First-principles data

r2SCAN run on amorphous InGaZnO4 (cooled at 270 K/ps), O atom (neighbours Ga at 1.87 Å (which has 3 O), Zn at 2.04 Å (4 O), In at 2.18 Å (5 O), In at 2.29 Å (6 O); 3.25 Å from the defect) at an O vacancy (charge 0; the missing O was bonded to 1 In and 2 Ga; nearest metals Ga at 1.7 Å, In at 2.0 Å, Ga at 2.1 Å, Ga at 3.0 Å and Zn at 3.3 Å) (remark: such values missed their lab check; a learned potential made the glass; the sign means little, as η is near 1) finished: C_Q(¹⁷O) = -2.65 MHz, η (EFG) = 0.94